crystal & case & theory & remark & ΔE of ligand uptake [eV] \\
\hline
fluorinated m-HfO$_2$($\bar{1}$11) with 18.3 F/nm² & reaction Hf(SCH3)3* + F* + CH3SH(g) → Hf(SCH3)4* + HF(g) at a top Hf atom (originally bonded to 6 F; already out on the surface, 6.3 Å from its lattice site), reconstructed surface, 1.31 nm² cell & r²SCAN+rVV10 & not checked against measurements; includes a rearrangement of the surface; the surface has many rebuilt forms, and lower ones may exist; the surface is metastable, as it has a lower form & 0.79 \\